{"compound": "Mo", "space_group": "Im-3m", "system": "free-standing 1.12 nm thick (110) film, 5 atomic layers, with 7.1 H atoms/nm² adsorbed in an ordered layer on the top face, 300 K, current along [1-1-1]", "method": "DFT-r2SCAN", "remark": "not checked against measurements", "ballistic-limit G/W [G₀/nm]": 16.8, "ballistic conductance per unit cross-sectional area [×10¹⁵ S/m²]": 1.16, "ballistic conductance per area normalized to the bulk value": 0.967, "conductivity relative to bulk at the same constant relaxation time": 0.669, "G_bal/G_bal,clean along the same crystal direction": 0.877}
{"compound": "a-In–Ga–Zn–O with cation ratio In:Ga:Zn = 1:2:1", "system": "O atom (neighbours Ga at 1.86 Å (which has 3 O), Ga at 1.95 Å (4 O), In at 2.16 Å (5 O); 1.93 Å from the defect) at an O vacancy holding one H (charge 0; as H on metal; the missing O was bonded to 1 In, 1 Ga and 1 Zn; nearest metals In at 2.0 Å, Zn at 2.1 Å, Ga at 2.5 Å, Ga at 3.2 Å and Zn at 3.5 Å)", "method": "DFT-r2SCAN", "remark": "not checked against measurements; a learned potential made the glass; this form is never the stable one in HSE06", "Fermi contact coupling A_iso of ¹⁷O [MHz]": -27.8, "¹⁷O hyperfine principal value (smallest in magnitude) [MHz]": -13.9, "¹⁷O HFC tensor principal value of intermediate magnitude [MHz]": -14.3, "principal ¹⁷O hyperfine coupling constant of largest magnitude [MHz]": -55.3}
{"compound": "Sn-alloyed anatase TiO₂ with 1 Sn on the Ti sublattice per 8 formula units", "system": "pseudomorphic (001) layer, equibiaxial strain 0%, crystal symmetry P4̄2m", "method": "r²SCAN+rVV10", "remark": "not checked against measurements", "effective coordination number of Sn": 6, "largest deviation of Sn from its ideal lattice site [Å]": 0.00, "largest deviation of O from its ideal lattice site [Å]": 0.10}
{"compound": "polar o-phase (Pca21) Hf₀.₅Zr₀.₅O₂ (010) film with 6 layers of metal ions and vacuum on both sides", "system": "P ∥ c, alternating Hf/Zr planes, ε_biaxial = -1.5%, clean", "method": "one-shot HSE06 on r²SCAN+rVV10 orbitals and geometries", "remark": "not checked against measurements", "E_surf (mean of both faces, relative to the equally strained crystal) [J m-2]": 1.90, "E − E_bulk(monoclinic P21/c, unstrained) [meV per cation]": 596.5, "energy of the equally strained parent crystal relative to the unstrained bulk monoclinic (P21/c) phase [meV per cation]": 86.5}
{"compound": "freestanding anatase (I41/amd) TiO₂ (001) slab with 6 cation layers", "system": "2×2 surface supercell (57 Å²), each surface carrying 3 substitutional NH on O sites", "method": "r²SCAN+rVV10", "remark": "not checked against measurements", "mean surface M–(μ_2-NH) distance [Å]": 2.06, "average net charge from Bader analysis of surface NH attached to 2 metal centers [e]": -1.03, "mean surface M–(μ_2-NH₂) distance [Å]": 2.22, "average net charge from Bader analysis of surface NH₂ attached to 2 metal centers [e]": -0.57, "⟨M–O⟩ bond length of 2-coordinated surface O atoms [Å]": 1.89, "mean net Bader charge of surface O coordinated to 2 metal atoms [e]": -1.16}
{"compound": "zincite (zinc monoxide)", "system": "interstitial beryllium (Beᵢ) diffusion, path: the lowest for long-range travel within one plane, charge +2", "method": "DFT-PBEsol", "remark": "not checked against measurements", "lowest principal value of the elastic dipole difference, saddle point minus orientation-averaged ground state (positive = expansive) [eV]": -5.9, "ΔP2 (ΔP1 ≤ ΔP2 ≤ ΔP3), principal values of the saddle-point elastic dipole minus the orientation-averaged ground-state dipole, positive = expansive [eV]": -1.6, "largest eigenvalue of ΔPij = Pij(saddle) − ⟨Pij(ground state)⟩ averaged over orientations (positive for lattice expansion) [eV]": 0.0}
{"compound": "clean ruthenium (0001) surface", "system": "(cyclopentadienyl)tris(dimethylamido)hafnium adsorbed on a full inhibitor layer of benzaldehyde (bound by benzaldehyde → C7H5O* + ½ H2; 2.5 per nm²), less one molecule per cell,, surface cell area 1.57 nm²", "method": "optB88-vdW//r²SCAN+rVV10", "remark": "not checked against measurements", "ΔE_ads for the molecularly adsorbed state (negative = stable) [eV]": -1.28}
{"compound": "H-capped silicon (100)-(2×1) surface, one H on each atom of the dimers", "system": "MoCl5 adsorbed on a full inhibitor layer of butylphosphonic acid (bound by BuPO3H2 + H* → PC4H10O3* + H2; 5.1 per nm²), less one molecule per cell,, surface cell area 1.18 nm²", "method": "transition-state theory on r²SCAN+rVV10", "remark": "not checked against measurements; with estimated vibrations", "Arrhenius activation energy Ea,des for desorption of the intact molecule, T = 400 °C [eV]": 0.53, "log10 of the prefactor of molecular desorption in s⁻¹ at 400 °C": 16.5, "log10 of the rate coefficient for molecular desorption in s⁻¹ at 250 °C": 11.4, "log10 of the rate coefficient for molecular desorption in s⁻¹ at 400 °C": 12.5}
{"compound": "Si₃N₄ on the polar planes of GaN", "system": "N atom (bonded to 2 Si at 1.64 to 1.66 Å with an angle of 117°; 2.7 Å from the defect's centre; 3.5 Å into the amorphous Si3N4 from the interface at the Ga face (0001) of GaN) at an N vacancy (charge +1; 5.1 Å into the amorphous Si3N4 from the interface at the Ga face (0001) of GaN) in a stack", "method": "HSE06 ΔSCF", "remark": "atoms' shifts narrowly missed their lab check; one small model of the interface; includes a wider rearrangement of the stack; atoms move off their sites", "N 1s chemical shift relative to the same atom in the absence of the defect [eV]": -1.63}
{"compound": "gaseous WHCl5", "system": "name: pentachlorohydridotungsten", "method": "ωB97M-V without VV10//ωB97X-D3(BJ)", "electric dipole moment [D]": 0.89}
{"compound": "C54 TiSi₂ (113) twin boundary with interstitial carbon", "system": "1.4 solute atoms per square nanometre, a-axis shortest, c-axis longest", "method": "DFT-r2SCAN", "minimum C-Si distance [Å]": 1.88, "minimum C-Ti distance [Å]": 2.03, "net atomic charge of the C solute from Bader analysis [e]": -2.25, "normal expansion relative to the clean grain boundary [Å]": 0.07}
{"compound": "supported Nb_2 cluster on bare TiN(100)", "system": "lowest-lying isomer found, unreacted with the support", "method": "RPBE", "remark": "the same calculation in r2SCAN+rVV10 missed its lab check", "average adatom–adatom binding energy per atom of the cluster, isolated-adatom reference (positive = attractive) [eV]": 1.35, "energy cost of splitting off one atom as an isolated adatom [eV]": 2.69, "E_form per atom (vs. bulk metal) [eV]": 2.20, "per-atom atomisation energy of the adsorbed cluster into gas-phase atoms, leaving the clean slab [eV]": 4.18}
{"compound": "cyclo[CH2CH2CH2CH2CH2CH] adsorbed on Si-terminated tetragonal WSi2(112)", "method": "rev-vdW-DF2", "remark": "this method missed its lab check", "formation energy relative to CH₄(g) and H₂(g) [eV]": 3.07}
{"compound": "cubic wolfram", "space_group": "Im3̄m, cubic", "system": "(5 4 1̄)-oriented surface, miscut from (110), without reconstruction", "method": "r²SCAN+rVV10 on rescaled PBEsol geometries", "remark": "not checked against measurements", "E_surf [J m-2]": 4.08}
{"compound": "gaseous singlet CoH(CH3)Cp(CO)", "method": "ωB97X-D3(BJ)", "remark": "a species has a lower, rearranged form; a species is a high-lying singlet, not what would really form", "electric dipole moment [D]": 1.95}
{"compound": "monoclinic ZrO₂ (1̄11) surface without adsorbates", "system": "etch step CH2F2(g) → CH2F (on 1 O) + F (on 1 Zr) (CH2F2 breaking its C-F bond), cell area 1.33 nm²", "method": "RPBE//r²SCAN+rVV10", "remark": "not checked against measurements", "ΔE_ads prior to reaction (< 0 when bound) [eV]": 0.05, "ΔE (separated reactants → product) [eV]": -1.28}